Simulation summary

| formula | symmetry | system | method | remark | result | observed |
|---|---|---|---|---|---|---|
| CsRbTlInO4 | P2/m | - | PBEsol+D3(BJ) | - | calculated E<sub>gap</sub> 1.2 eV | - |
| V<sub>6</sub>Mo<sub>3</sub>Mn<sub>2</sub>Cr | Cmmm, orthorhombic | - | DFT-PBEsol | - | formation energy from the elements -0.1 eV per atom | - |
| Ca<sub>6</sub>SeTe<sub>3</sub>S<sub>2</sub> | C2, monoclinic | - | DFT (r2SCAN) | - | hole eff. mass (directional harmonic avg.) 0.405 mₑ; highest zone-center phonon frequency of the computed cell 250.6 cm-1; enthalpy of mixing ΔH<sub>mix</sub> from the C2/m end members Ca<sub>6</sub>SeTe<sub>5</sub> and Ca<sub>6</sub>SeS<sub>5</sub> 44.38 meV/atom | - |
| Ga<sub>2</sub>AlN<sub>3</sub> | P3m1, trigonal | under 20 GPa | DFT (r2SCAN) | without LO-TO splitting | highest Γ-point phonon frequency 850 cm-1 | - |
| AgBC<sub>4</sub>PN<sub>3</sub> | R3m, rhombohedral | - | DFT-PBEsol | - | aggregate shear-wave velocity V<sub>S</sub> 1.477 km/s; Debye temperature from elastic constants 184.7 K | - |
| ordered Sn<sub>0.25</sub>Ge<sub>0.75</sub> | P-4m2, tetragonal | +0.5% (001) biaxial strain | GFN1-xTB (tight binding) | - | energy difference ΔE with respect to the unstrained lattice 0.372 meV/atom; mean biaxial stress (tension positive) 0.433 GPa | - |
| I<sub>2</sub>Br | C2, monoclinic | +2% strain applied along the [010] axis | HSE06+D3 | doubtful: it relaxed to a cell whose proportions differ from the given one's by over 8%; without LO-TO splitting | highest Γ-point phonon frequency 178 cm-1 | - |
| PbZn<sub>3</sub>SeTe<sub>3</sub> | Pmm2, orthorhombic | - | r2SCAN+rVV10 | - | calculated E<sub>gap</sub> 1.0 eV | - |
| MnCo | Pmma, orthorhombic | - | HSEsol | without LO-TO splitting | highest Γ-point phonon frequency 337 cm-1 | - |
| SrAlInSnO<sub>6</sub> | R3, rhombohedral | -1% (11-20) biaxial strain | RS-DDH | - | calculated minimum direct energy gap 5.875 eV | - |
| LaAgSe2 | P2/m | - | DFT-PBEsol | - | lowest zone-center optical phonon frequency (negative if imaginary) 56.92 cm-1 | - |
| VF<sub>4</sub> | P2<sub>1</sub>/c, monoclinic | - | DFT (r2SCAN) | - | largest local spin magnetic moment μ<sub>spin</sub> 0.831 μ_B | - |
| NaCd<sub>2</sub>GaSeS<sub>3</sub> | Cm, monoclinic | - | DFT-PBEsol | - | formation energy from the elements -0.8 eV per atom | - |
| Bi<sub>2</sub>AsSe<sub>2</sub> | C2/m, monoclinic | - | DFT-PBEsol | - | Debye temperature from elastic constants 176.1 K | - |
| Ca<sub>2</sub>LaTaO<sub>6</sub> | R-3, rhombohedral | - | r2SCAN+D3(BJ)-ATM | - | static relative permittivity 29 | Ca(La0.5Ta0.5)O3 (alloy, perovskite, P21/c): static permittivity 23 (ceramic, microwave frequency) |
| CdTe | R3m | - | hybrid DFT (HSE06) | - | calculated minimum direct energy gap 1.551 eV | CdTe (F-43m): band gap 1.45 eV (bulk) |